Formula, Space group, Method, Largest long-lived d-shell local moment in the paramagnetic state [Bohr magnetons], Maximum short-time (τ = 0) d-shell moment [Bohr magnetons]
ZrTa2CrC4, R3m, PBEsol+DMFT, 1.698, 2.434